* clean RuAl(110), surface Ru atom (bonded to H, 6 Al and 4 Ru, and to C and In of the adsorbate; 0.2 Å above the adsorbate-free surface's top heavy atom; one of 2 alike) beside intact adsorbed InMe3, coverage 1.00 per nm²: r²SCAN ΔSCF on r²SCAN+rVV10 geometries (remark: its lab check passed, but had no case like this; its calibration, in a metal, may not carry over; at best metastable, as a reacted form is lower) Ru 3d5/2 binding energy (referenced to the Fermi level, calibrated to one measured line) 278.92 eV
* uncovered (0001) face of ruthenium, surface Ru atom (bonded to 9 Ru, and to F of the adsorbate; level with the adsorbate-free surface's top heavy atom; one of 6 alike) beside reacted XeF2 (split into Xe (on Ru) and 2 × F (on Ru)), coverage 0.99 per nm²: r²SCAN ΔSCF on r²SCAN+rVV10 geometries (remark: its lab check passed, but had no case like this; other products may be lower) Ru 3d5/2 binding energy (referenced to the Fermi level, calibrated to one measured line) 279.70 eV, Ru 3d5/2 binding energy shift relative to the substrate peak -0.29 eV, Ru 3d5/2 initial-state shift vs. the substrate line -0.20 eV, Ru 3d5/2 final-state shift vs. the substrate line -0.09 eV